{"compound": "monoclinic Ta3Zr2Fe2", "space_group": "C2/m, No. 12", "system": "ε_biax = +1.2% in the (001) plane", "method": "SCAN+rVV10", "calculated band gap [eV]": 0.00}
{"compound": "C6Ge3Si5", "space_group": "R3m", "method": "DFT (PBEsol)", "energy of formation [eV/atom]": 0.40}
{"compound": "tetragonal Ni3Mg", "space_group": "I4/mmm, No. 139", "system": "at the lattice parameters of Pd3Mg", "method": "TM", "mean Fermi velocity [10⁵ m/s]": 2.094, "spin polarisation near the Fermi level [%]": -68.39, "largest spin moment on one atom [μB]": 0.738}
{"compound": "tetragonal Fe9Co2Pt", "space_group": "P4/mmm, No. 123", "method": "hybrid DFT (HSE06)", "remark": "doubtful: it includes the strain energy of another functional's geometry", "energy of formation [eV/atom]": -0.23}
{"compound": "tetragonal HfPd2Co", "space_group": "P4/mmm, No. 123", "method": "DFT (PBEsol)", "energy of formation [eV/atom]": -0.61}
{"compound": "rhombohedral CdSiN2", "space_group": "R-3m, No. 166", "system": "at the lattice parameters of CdCN2", "method": "revTPSS", "density of states within about 0.2 eV of the Fermi level [states/eV per atom]": 0.162, "mean Fermi velocity [10⁵ m/s]": 3.103}
{"compound": "orthorhombic VPd5", "space_group": "Cmmm, No. 65", "system": "ε_biax = -2.4% in the (100) plane", "method": "DFT (PBEsol)", "net moment [μB/atom]": 0.07}
{"compound": "rhombohedral GeCl3", "space_group": "R-3, No. 148", "system": "at 2 gigapascals", "method": "G0W0+BSE", "binding energy of the lowest direct exciton [eV]": 1.243, "energy of the lowest bright exciton [eV]": 5.647, "onset of strong absorption (10 per μm) [eV]": 5.478, "reflectance at 589 nm [%]": 8.157, "refractive index at 589 nm": 1.800}
{"compound": "rhombohedral Mo2CoPtAl8", "space_group": "R3, No. 146", "method": "DFT (PBEsol)", "density of states within about 0.4 eV of the Fermi level [states/eV per atom]": 0.400}
{"compound": "trigonal V2Pt2Se5Te3", "space_group": "P3m1, No. 156", "method": "rVV10", "lowest optical phonon at the zone centre (negative if imaginary) [cm⁻¹]": 18.94}
{"compound": "SbPTe", "space_group": "P4/nmm", "method": "HSE06+D3(BJ)", "volume [Å³/atom]": 23.0}
{"compound": "rhombohedral K3Ag3SbAs", "space_group": "R3m, No. 160", "system": "at 4.5 gigapascals", "method": "rVV10", "volume [Å³/atom]": 25.9}
{"compound": "C4Cl3CoO4Ge", "space_group": "R3", "method": "HSE06+D3(BJ)", "volume [Å³/atom]": 19.5}
{"compound": "orthorhombic Li5PS4Cl2", "space_group": "Amm2, No. 38", "system": "-3% [010] uniaxial strain", "method": "DFT (LDA)", "mean electron mass [m_e]": 1.21}
{"compound": "orthorhombic ordered Mo0.5W0.5Ge2", "space_group": "Cmmm, No. 65", "method": "DFT (r2SCAN)", "lattice constant a [Å]": 4.698, "lattice constant b [Å]": 8.185, "lattice constant c [Å]": 4.699, "density [g/cm³]": 10.48, "mean distance to the nearest neighbour [Å]": 2.667, "shortest distance from W to its first shell of neighbours [Å]": 2.697}
{"compound": "tetragonal CaMnO2", "space_group": "P4/mmm, No. 123", "method": "DFT (LDA)", "remark": "not the ground state", "density of states within about 0.2 eV of the Fermi level [states/eV per atom]": 0.316, "mean Fermi velocity [10⁵ m/s]": 2.556, "spin polarisation near the Fermi level [%]": -67.85, "largest spin moment on one atom [μB]": 2.863}
{"compound": "Sc3Cu2Cd", "space_group": "P4/mmm", "method": "DFT (r2SCAN)", "density [g/cm³]": 5.584, "mean distance to the nearest neighbour [Å]": 2.842, "lattice constant a [Å]": 3.268, "lattice constant c [Å]": 10.42, "mean distance from the Cd site to its 8 nearest neighbours [Å]": 3.076}
{"compound": "monoclinic NbNi3Si2", "space_group": "C2/m, No. 12", "method": "PET-OMat-S (machine-learned potential)", "volume [Å³/atom]": 12.7}
{"compound": "orthorhombic In3AlNP3", "space_group": "Amm2, No. 38", "method": "DFT (LDA)", "volume [Å³/atom]": 20.9}
{"compound": "tetragonal Ti2V2Si4As3P", "space_group": "I4mm, No. 107", "method": "DFT (r2SCAN)", "volume [Å³/atom]": 14.7}
{"compound": "monoclinic Fe2Pd6CuAg", "space_group": "Cm, No. 8", "method": "PBEsol+SOC", "density of states within about 0.2 eV of the Fermi level [states/eV per atom]": 0.712, "largest spin moment on one atom [μB]": 3.043, "largest orbital moment on one atom, in size [μB]": 0.048}
{"compound": "tetragonal ScPd4ZnGa2", "space_group": "I-4m2, No. 119", "method": "DFT (r2SCAN)", "density of states within about 0.4 eV of the Fermi level [states/eV per atom]": 0.322, "energy relative to the P4/mmm order with 100% unlike pairs [meV/atom]": -8.596}
{"compound": "MgCdHgSe3", "space_group": "C2221", "system": "on the lattice of MgCdHgS3", "method": "hybrid DFT (HSE06)", "calculated smallest direct gap [eV]": 2.268}
{"compound": "tetragonal HfCd", "space_group": "P4/nmm, No. 129", "method": "DFT (r2SCAN)", "density of states within about 0.2 eV of the Fermi level [states/eV per atom]": 0.475, "mean Fermi velocity [10⁵ m/s]": 4.988, "shear modulus (Hill average) [GPa]": 39.82, "Young's modulus (Hill average) [GPa]": 103.8, "elastic constant C11 [GPa]": 188.8, "elastic constant C12 [GPa]": 22.02}